Formula & Case & Theory & Remark & Gibbs energy of the reactant complex relative to the separated reactants (25 °C) [kJ/mol] & Gibbs energy of the transition state relative to the separated reactants (Si-F forms, Si-O breaks and 3 H transfers, 25 °C) [kJ/mol] & Gibbs energy of the product complex relative to the separated reactants (25 °C) [kJ/mol] \\
\hline
combined HF and H$_3$O⁺ cleavage of the Si-O bond of Si(CH$_2$Cl)(CH$_3$)$_2$-OSiH$_3$, a cluster model of a silylated oxide or low-k film, in water & microsolvated by 3 additional H2O, c(preassociated etchant) = 1 mol/L, direct path without an adduct & PBE0-D3(BJ)/SMD//B3LYP-D4 & this method missed its lab check & 26.9 & 86.5 & 19.8 \\